r2SCAN meta-GGA predicts that Sc6Zn5In (Immm, No. 71) has an electrons per atom (filled shells, In 5p) of 3.1 and a band centre from the Fermi level (filled shells, In 5p) of -2.34 eV.
r²SCAN+rVV10 gives Ba2ThUS6 (P2_1/c, No. 14) an electrons per atom (filled shells, Ba 5p) of 6.0, a band centre from the valence band top (filled shells, Ba 5p) of -13.11 eV, an electrons per atom (filled shells, Th 6d) of 2.3, an electrons per atom (filled shells, Th 5f) of 0.7, a band centre from the valence band top (filled shells, Th 5f) of -2.29 eV and an electrons per atom (filled shells, U 6d) of 2.4.
r2SCAN meta-GGA predicts that BaSrBiInO6 (P4_2/nnm, No. 134) has an electrons per atom (filled shells, Ba 5p) of 5.9, a band centre from the valence band top (filled shells, Ba 5p) of -10.31 eV, an electrons per atom (filled shells, Bi 6s) of 1.0, a band centre from the valence band top (filled shells, Bi 6s) of -8.48 eV, an electrons per atom (filled shells, Bi 6p) of 1.1 and a band centre from the valence band top (filled shells, Bi 6p) of -3.75 eV.
r²SCAN+rVV10 predicts that LaGeBi (Cmcm) has an electrons per atom (filled shells, Ge 4p) of 2.7, a band centre from the Fermi level (filled shells, Ge 4p) of -2.22 eV, an electrons per atom (filled shells, Bi 6s) of 1.7, a band centre from the Fermi level (filled shells, Bi 6s) of -10.83 eV, an electrons per atom (filled shells, Bi 6p) of 3.2 and a band centre from the Fermi level (filled shells, Bi 6p) of -2.60 eV.